First-principles data

Ti5Ga3 (I4/mcm)
functional: r2SCAN
computed energy band gap: 0.00 eV

telluronevskite (Bi3TeSe2) (P-3m1)
functional: HSE06
computed energy band gap: 0.00 eV

AlGeTe (R-3m)
functional: r²SCAN+rVV10
ρ: 4.47 g/cm^3
energy relative to competing phases: -36 meV/atom
E_coh per atom: 3.76 eV atom⁻¹

ReO3-type UO3
functional: r²SCAN+U
elastic shear modulus: 67 GPa
modulus of elasticity in tension: 176 GPa